DFT results

formula, system, functional, remark, ETS vs. neutral site + free H atom [eV]
an O vacancy near the interface of SiO2 on the polar faces of GaN, "6.1 Å into the amorphous SiO2 from interface 1, the Ga face, (0001), of GaN against SiO2, total charge 0, reaction: Si-Si + a free H atom → Si• + H-Si, or a bridge of H", DFT (r2SCAN), one path at one site in one model; a doubtful saddle; no saddle lies above both ends; not checked against measurements, -0.09
ordinary Si–O bond in the vicinity of the interface of amorphous Y2O3 on amorphous SiO2, "0.7 Å into the amorphous SiO2 from interface 1, total charge 0, reaction: among the atoms of Si-O + a free H atom, a step that breaks Y-O, Y-O and Si-O and forms Y-O, Y-O, Y-O and O-H", LC-ωPBE, one path at one site in one model; a more direct path may be much lower; an end point may not be fully relaxed; may include a change elsewhere in the stack; not checked against measurements, 1.75